First-principles data

Compound, Symmetry, System, Functional, Remark, Result
NbWMo intermetallic, "I4mm, no. 107", "(100) surface plane, 11.1 Å thick film", N12, -, "near-Fermi-level density of states (DOS, window half-width ≈ 0.2 eV) 0.910 states/eV per atom"
Mg2YAs2, -, "(11-20) film, about 11 Å thick (on the ordered crystal's own axes), with Cd for the outermost Mg", BLYP, -, "near-Fermi-level density of states (DOS, window half-width ≈ 0.2 eV) 0.297 states/eV per atom"
TaRuO4, I41md, "(100) surface, 10.2 Å film", r2SCAN meta-GGA, -, "near-Fermi-level density of states (DOS, window half-width ≈ 0.2 eV) 0.199 states/eV per atom; spin polarization P close to the Fermi level -99.71 %; maximum local spin moment 1.090 μB"
Au2Cu3 intermetallic, "R-3m, no. 166", -, HSE06 hybrid DFT, -, "near-Fermi-level density of states (DOS, window half-width ≈ 0.2 eV) 0.239 states/eV per atom"
Ag3SiTe4(100), "I-42m, no. 121", 15.4 Å thick film, DFT (PBEsol), -, "near-Fermi-level density of states (DOS, window half-width ≈ 0.2 eV) 0.438 states/eV per atom"
HfVGa intermetallic, "P4/nmm, no. 129", "(100) surface plane, 7.4 Å thick film", HSE06 hybrid DFT, -, "near-Fermi-level density of states (DOS, window half-width ≈ 0.2 eV) 0.780 states/eV per atom"
nickel gold silicide (Ni4Au2Si7), -, "(001)-oriented film, roughly 8 Å in thickness, outermost Ni sites occupied by Pt", DFT (PBEsol), -, "near-Fermi-level density of states (DOS, window half-width ≈ 0.2 eV) 0.385 states/eV per atom"
Ti4NbRu5, P4/mmm, -, r²SCAN+SOC, -, "near-Fermi-level density of states (DOS, window half-width ≈ 0.2 eV) 0.372 states/eV per atom"
Ti5Cu intermetallic, "Cmmm, no. 65", -, DFT (PBEsol), -, "near-Fermi-level density of states (DOS, window half-width ≈ 0.2 eV) 1.485 states/eV per atom; Voigt–Reuss–Hill shear modulus 32.11 GPa; Young's modulus (Voigt–Reuss–Hill average) 88.56 GPa; νH 0.379; longitudinal sound velocity vl (polycrystalline) 5.545 km/s; transverse sound velocity vt of the polycrystalline aggregate 2.448 km/s"
iron boride (Fe3B), "Pnma, no. 62", "(010) surface plane, 6.5 Å thick film", HSE12s, -, "near-Fermi-level density of states (DOS, window half-width ≈ 0.2 eV) 0.246 states/eV per atom; spin polarization P close to the Fermi level -29.52 %; maximum local spin moment 3.188 μB"
iridium germanide (IrGe2), "Fm-3m, no. 225", -, v2-sregTM, -, "near-Fermi-level density of states (DOS, window half-width ≈ 0.2 eV) 0.419 states/eV per atom; average Fermi velocity 7.099 10⁵ m/s"
Nb2Ru, P-3m1, "(10-10) surface, 11.7 Å film", HSE06 hybrid DFT, -, "near-Fermi-level density of states (DOS, window half-width ≈ 0.2 eV) 0.609 states/eV per atom"
NiCu2 intermetallic, "P-3m1, no. 164", "(0001) surface plane, 12.2 Å thick film", r2SCAN meta-GGA, -, "near-Fermi-level density of states (DOS, window half-width ≈ 0.2 eV) 0.574 states/eV per atom"
zirconium selenide (Zr5Se4), "I4/m, no. 87", "(001) surface plane, 5.4 Å thick film", DFT (PBEsol), -, "near-Fermi-level density of states (DOS, window half-width ≈ 0.2 eV) 0.747 states/eV per atom"
Sr3MgIn, Cmcm, "(001) surface, 11.5 Å film", r2SCAN meta-GGA, -, "near-Fermi-level density of states (DOS, window half-width ≈ 0.2 eV) 0.660 states/eV per atom"
Pt4Pd4Bi, I4/mmm, "(100) surface, 4.2 Å film", HISS, -, "near-Fermi-level density of states (DOS, window half-width ≈ 0.2 eV) 0.711 states/eV per atom"
Ta2NbC3, P-3m1, -, HSE06 hybrid DFT, -, "near-Fermi-level density of states (DOS, window half-width ≈ 0.2 eV) 0.273 states/eV per atom"
Ti2PtNiAl2 intermetallic, "P-6m2, no. 187", "(11-20) surface plane, 8.7 Å thick film", r2SCAN meta-GGA, -, "near-Fermi-level density of states (DOS, window half-width ≈ 0.2 eV) 0.937 states/eV per atom"
SiSn, "I2_13, no. 199", -, DFT-LDA, -, "near-Fermi-level density of states (DOS, window half-width ≈ 0.2 eV) 0.395 states/eV per atom"
niobium palladium silicide (Nb2PdSi2), "P4/mbm, no. 127", -, DFT (PBEsol), -, "near-Fermi-level density of states (DOS, window half-width ≈ 0.2 eV) 0.544 states/eV per atom; Voigt–Reuss–Hill shear modulus 103.7 GPa; Young's modulus (Voigt–Reuss–Hill average) 266.1 GPa; c11 310.7 GPa; c12 143.9 GPa; c13 164.3 GPa"
Mg4ZnGa intermetallic, "P4/mmm, no. 123", "(110) surface plane, 9.2 Å thick film", vdW-DF-C09, doubtful, "near-Fermi-level density of states (DOS, window half-width ≈ 0.2 eV) 0.340 states/eV per atom"
MoFe2Al intermetallic, "Fm-3m, no. 225", -, MGGAC, not the ground state; doubtful, "near-Fermi-level density of states (DOS, window half-width ≈ 0.2 eV) 1.008 states/eV per atom; average Fermi velocity 2.608 10⁵ m/s; spin polarization P close to the Fermi level -49.09 %; maximum local spin moment 2.006 μB"
CrCo4 intermetallic, "I4/m, no. 87", "(110) surface plane, 3.9 Å thick film", HSE06 hybrid DFT, -, "near-Fermi-level density of states (DOS, window half-width ≈ 0.2 eV) 0.176 states/eV per atom; spin polarization P close to the Fermi level -24.47 %; maximum local spin moment 2.099 μB"
Y2SiS, I41/amd, "(100) surface, 11.2 Å film", optB88-vdW, -, "near-Fermi-level density of states (DOS, window half-width ≈ 0.2 eV) 0.230 states/eV per atom"
ZrPdAg intermetallic, "P6_3/mmc, no. 194", "(11-20) surface plane, 7.1 Å thick film", r²SCAN+D3(BJ)+SOC, doubtful, "near-Fermi-level density of states (DOS, window half-width ≈ 0.2 eV) 0.946 states/eV per atom"
Fe2Co intermetallic, "Fmmm, no. 69", "(001) surface plane, 11.9 Å thick film", DFT (PBEsol), doubtful, "near-Fermi-level density of states (DOS, window half-width ≈ 0.2 eV) 0.873 states/eV per atom"
Ti5Rh4Pt, P4/mmm, "(110) surface, 6.1 Å film", DFT-LDA, -, "near-Fermi-level density of states (DOS, window half-width ≈ 0.2 eV) 0.978 states/eV per atom"
ScGaAl intermetallic, -, "(001)-oriented film, ≈8-Å-thick layer with the outermost Ga substituted by Cd, indices in the ordered crystal's lattice basis", PBEsol+SOC, -, "near-Fermi-level density of states (DOS, window half-width ≈ 0.2 eV) 0.861 states/eV per atom"
lithium strontium silver phosphide (Li2SrAg2P2), "R-3m, no. 166", -, rev-vdW-DF2, -, "near-Fermi-level density of states (DOS, window half-width ≈ 0.2 eV) 0.097 states/eV per atom"
Sr2Rh, Fm-3m, "(110) surface, 10.2 Å film", DFT (PBEsol), -, "near-Fermi-level density of states (DOS, window half-width ≈ 0.2 eV) 0.867 states/eV per atom"
PtAg2 intermetallic, "P-3m1, no. 164", "(10-11) surface plane, 4.6 Å thick film", DFT-LDA, -, "near-Fermi-level density of states (DOS, window half-width ≈ 0.2 eV) 0.506 states/eV per atom"
Ta3W3Mo intermetallic, "R3m, no. 160", "(11-20) surface plane, 11.3 Å thick film", HSEsol, -, "near-Fermi-level density of states (DOS, window half-width ≈ 0.2 eV) 0.574 states/eV per atom"